DFT results

one palladium atom on a suspended hexagonal BN single layer with a four-atom nanopore centred on a missing N site, its three neighbours also missing
functional: rev-vdW-DF2 on r2SCAN+rVV10 geometries
remark: the same calculation in r2SCAN+rVV10 missed its lab check; the top is a crossing of two electronic states
relative energy of the permeation transition state (reference: isolated atom): -4.89 eV
energy at the through-sheet saddle point with respect to an adatom on the defect-free sheet: -3.78 eV

gas-phase reaction TaCl4Br → TaCl4 + Br
functional: ωB97M(2)//PBE0-D3(BJ)
bond dissociation enthalpy (BDE) at 298 K: 286.9 kJ mol⁻¹

gas-phase reaction SiH2Cl2 + HF → SiHFCl2 + H2
functional: ωB97M(2)//PBE0-D3(BJ)
remark: not checked against measurements; the barrier from the reactants' complex may be much higher
one-step activation enthalpy at 298 K relative to the separated reactants: 130.0 kJ mol⁻¹

TiSi$_2$ (titanium disilicide) (Fddd), freestanding 2.98 nm (001) film, with a the shortest axis and c the longest, 14 atomic layers
functional: DFT-r2SCAN
g(E$_F$), electronic density of states per atom at the Fermi level: 0.364 states/(eV atom)

the gas-phase reaction Ga(NEtMe)3 + NH3 → Ga(NH2)(NEtMe)2 + HNEtMe
functional: transition-state theory on r2SCAN-D4//PBE0-D3(BJ)
remark: not checked against measurements; the saddle lies below the separated products; the reactants first form a complex; the barrier from the reactants' complex may be much higher
log10 of the pseudo-first-order rate constant in s⁻¹ at 100 Pa of co-reactant and 200 °C: 3.6
log10 of the pseudo-first-order rate constant in s⁻¹ at 100 Pa of co-reactant and 300 °C: 3.3
log10 of the pseudo-first-order rate constant in s⁻¹ at 100 Pa of co-reactant and 400 °C: 3.1

clean (010)-oriented NiSi surface (Pnma convention, b shorter than a and c), surface Ni atom (bonded to 4 Si, and to Cl of the adsorbate; 0.2 Å above the adsorbate-free surface's top heavy atom) beside intact adsorbed SnCl4, coverage 0.89 per nm²
functional: r2SCAN ΔSCF on r2SCAN+rVV10 geometries
remark: its lab check passed, but had no case like this; the thin slab distorts; the surface is metastable, as it has a lower form; partly dissociated, with a bond stretched by over 18%; its calibration, in a metal, may not carry over; at best metastable, as a reacted form is lower
BE(Ni 2p3/2) relative to the Fermi edge with single-line experimental calibration: 852.92 eV

gas-phase dissociative electron attachment e⁻ + Ni(MeCp) → Ni⁻ + MeCp
functional: CCSD(T)//ωB97X-D3(BJ)
remark: not checked against measurements
minimum energy thermochemically required for the reaction at 0 K: 1.99 eV

aqueous cleavage of the B-N bond of B(OH)2-NHB(NH2)2 (a cluster model of boron nitride) by HF with H3O⁺, 3 further explicit waters, etchant at 1 mol/L, its parts already together, associative path
functional: r2SCAN-D4/SMD//B3LYP-D4
remark: this method missed its lab check
ΔG‡ at 25 °C (maximum rise in G from the reactants or any prior minimum): 37.2 kJ mol⁻¹
base-10 logarithm of the per-bond Eyring rate in s⁻¹ at 25 °C and a pre-associated etchant concentration of 1 mol L⁻¹: 6.3

isolated neutral Cs–Os diatomic system, lowest electronic state found, head-on collision, by centre-of-mass energy
functional: scalar-relativistic r2SCAN
remark: not checked against measurements; lacks spin-orbit coupling, which matters here
r$_{min}$ at 1 eV: 2.112 Å
r$_{min}$ at 3 eV: 1.960 Å
r$_{min}$ at 10 eV: 1.762 Å
r$_{min}$ at 30 eV: 1.541 Å
r$_{min}$ at 100 eV: 1.270 Å

aqueous conversion of [NiCl2(H2O)4] (octahedral, triplet) to [NiCl2(H2O)3] (square pyramidal, triplet), balanced by liquid water
functional: ωB97M-V/SMD//B3LYP-D4 with no outer waters
remark: not checked against measurements
standard free energy change ΔG° at 25 °C: 17.0 kJ mol⁻¹

α-Al2O3 (R-3c), F on O's site, charge -1, F relaxed off the site, like an interstitial beside a vacancy
functional: DFT-HSE06
4th shortest F···Al contact distance among Al atoms adjacent to F or to its initial position: 2.89 Å
stretching constant k(F–Al) for the 4th nearest Al among atoms neighboring F or its starting site: 0.7 eV/Å²

InGaZnO$_4$ (amorphous), O atom (bonded to 1 In and 3 Zn; 3.93 Å from the defect) at interstitial H (charge +1; as a hydroxyl; nearest metals Ga at 2.5 Å, Zn at 2.5 Å, Zn at 2.7 Å, Ga at 2.8 Å and Ga at 3.0 Å)
functional: DFT-r2SCAN
remark: not checked against measurements; a learned potential made the glass; includes a lasting rearrangement of the glass; without the cell's charged background, about 0.2 eV higher per unit of positive charge; with the core hole its sign may differ
initial-state oxygen 1s core-electron binding energy minus its mean value in the film without defects: -0.04 eV
initial-state O 1s core-level shift (CLS) from the same atom's binding energy in the pristine structure: 0.06 eV

ScF$_3$ (bulk) (Pm-3m), etch reaction ScF3(s) + CH4(g) → ScF2(CH3)(g) + HF(g)
functional: HSE06-D3(BJ)//r2SCAN+rVV10
remark: only r2SCAN+rVV10 has a lab check's verdict
overall reaction energy per atom removed: 6.23 eV

bare Ru(0001) as against amorphous HfO$_2$ with 6.7 × 10¹⁴ OH/cm², initial uptake of (cyclopentadienyl)tris(dimethylamido)hafnium after the inhibitor butanal (100 Pa; a layer with a one-molecule gap in each cell wherever it stays), precursor at 10 Pa
functional: transition-state theory on r2SCAN+rVV10 (no better than guessing on published processes)
remark: this method missed its lab check on sticking probabilities; first steps on ideal surfaces, not a film's selectivity; one patch of a glass that a learned potential made; this approach missed its lab check on selectivity; uptake on HfO2 is rough; uptake on Ru(0001) may be too high
log10 of the ratio of the uptake rate on Ru(0001) to that on HfO$_2$ at 150 °C: -3.3
log10 of the ratio of the uptake rate on Ru(0001) to that on HfO$_2$ at 250 °C: -4.7
log10 of the ratio of the uptake rate on Ru(0001) to that on HfO$_2$ at 350 °C: -5.7

amorphous In-Ga oxide (In:Ga = 3:1), O atom (bonded to 4 In at 2.12 to 2.40 Å), defect-free, quenched sample 4
functional: DFT-r2SCAN
remark: such values missed their lab check; a learned potential made the glass
NQCC C_Q for ¹⁷O: -2.92 MHz
electric field gradient asymmetry parameter: 0.41

Rh grown pseudomorphically on Pd(100)
functional: DFT-PBEsol
remark: the same calculation in r2SCAN+rVV10 missed its lab check on wetting
energy change per atom on transferring metal from its unstrained bulk to monolayer 1 (negative when it wets): 0.60 eV
incremental formation energy per atom of layer 2 vs. unstrained bulk metal: -0.09 eV
incremental formation energy per atom of layer 3 vs. unstrained bulk metal: -0.01 eV
Δγ = (E$_{ML}$/sub − E$_{sub}$ − N E$_{bulk}$)/A: 1.28 J/m^2
E$_b$(1 ML) = (E$_{slab}$ + N E$_{atom}$ − E$_{ML}$/slab)/N: 6.07 eV
overlayer-to-subsurface energy difference per atom, E$_{sub}$ − E$_{surf}$, for the first ML capped by one substrate layer: -0.41 eV

Hf$_{0.5}$Zr$_{0.5}$O$_2$ with the monoclinic P21/c structure, La acceptors on 6.25% of the cation sublattice, O-site vacancies (1.56%) providing charge compensation, clamped to the polar phase's (001) plane at -2% biaxial strain, in its own lowest orientation, one quasi-random Hf15Zr15La2O63 cell
functional: DFT-PBEsol
remark: not checked against measurements
min(a$_{pc}$, b$_{pc}$, c$_{pc}$): 4.959 Å
pseudocubic lattice parameter b$_{pc}$, with a$_{pc}$ ≤ b$_{pc}$ ≤ c$_{pc}$: 5.166 Å
largest pseudocubic lattice parameter: 5.367 Å

interfacial Al at coincident Cu(111)/Mo(110), one solute atom per 1.11 nm², matched at 10:8 surface cells, rotated by 5.3°, Mo strained by 0.3% and -1.7%
functional: DFT-r2SCAN
remark: not checked against measurements; an idealized interface, with no sites tried inside the Mo; the conductor would break within itself first
surface segregation energy of the solute at the Mo fracture surface relative to a substitutional site in bulk Cu (negative = favorable): 0.35 eV

cubic diamond (carbon), substitutional beryllium impurity, charge -2, no free-carrier scattering, 1e20 defects/cm³
functional: r2SCAN + T-matrix and Boltzmann transport
remark: this method missed its lab check on dopants that give free carriers
mean phonon-defect scattering rate τ⁻¹ at a frequency of 4 THz: 0.056 ns⁻¹
mean phonon-defect scattering rate τ⁻¹ at a frequency of 6 THz: 0.29 ns⁻¹
mean phonon-defect scattering rate τ⁻¹ at a frequency of 8 THz: 0.96 ns⁻¹
mean phonon-defect scattering rate τ⁻¹ at a frequency of 12 THz: 6.3 ns⁻¹
mean phonon-defect scattering rate τ⁻¹ at a frequency of 16 THz: 42 ns⁻¹
mean phonon-defect scattering rate τ⁻¹ at a frequency of 24 THz: 57 ns⁻¹

amorphous phase of Ta$_{50}$Si$_{20}$N$_{30}$, without spin, neighbours within 0.45 Å of the summed covalent radii
functional: DFT-r2SCAN
remark: a learned potential made the glass
average first-shell coordination of N by Si: 0.08
average first-shell coordination of N by Ta: 4.90
average first-shell coordination of Si by N: 0.12
mean number of Si neighbours of Si: 1.15
average first-shell coordination of Si by Ta: 6.89
average first-shell coordination of Ta by N: 2.94

cyclo[C(CH3)CH2CH2CH2CH] adsorbed on Si-terminated ZrSi2(021) (axes c < a < b)
functional: r2SCAN+rVV10//rev-vdW-DF2
remark: the same calculation in rev-vdW-DF2 missed its lab check on binding energies
ΔG$_{ads}$ (harmonic approximation, 200 °C, 10 Pa): 0.13 eV
ΔG$_{ads}$ (harmonic approximation, 300 °C, 10 Pa): 0.42 eV
ΔG$_{ads}$ (harmonic approximation, 400 °C, 10 Pa): 0.69 eV

bare Ru(0001), H2O adsorbed on a full inhibitor layer of (dimethylamino)trimethylsilane (bound by SiMe3(NMe2) → SiC5H14N* + ½ H2; 1.9 per nm²), 1.57 nm² cell
functional: r2SCAN+rVV10
d$_{min}$(O_molecule–Ru_surface): 2.33 Å
q$_{Bader}$ of the adsorbed molecule: 0.00 e

anatase TiO$_2$ supercell of 16 formula units with 2 Ti replaced by Er and 1 O vacancy, lowest arrangement found, stress-free, space group P1, the ideal anatase cell's axes a ≤ b
functional: PBEsol on r2SCAN+rVV10 geometries
remark: not checked against measurements; the anatase cell is probably only metastable
mean Er Born charge Z* parallel to a: 3.87 e
mean Born effective charge Z*$_{bb}$ of Er: 4.28 e
avg. Er Born effective charge (BEC, cc component): 4.35 e
mean Ti Born charge Z* parallel to a: 5.89 e
mean Born effective charge Z*$_{bb}$ of Ti: 6.25 e
avg. Ti Born effective charge (BEC, cc component): 5.37 e

F-covered α-cristobalite SiO$_2$(101) (4.9 F atoms/nm²), recoil ejection of O from the surface, kick along the outward normal to the O atom, which has 2 O-Si bonds to the surface and lies 1.42 Å below the highest atom, 1.63 nm² cell at 0 K, one trajectory after a recoil of 11.92 eV
functional: r2SCAN molecular dynamics
surface-normal KE of O (t = 92.49 fs): 0.19 eV
surface-normal KE of O (t = 128.42 fs): 0.17 eV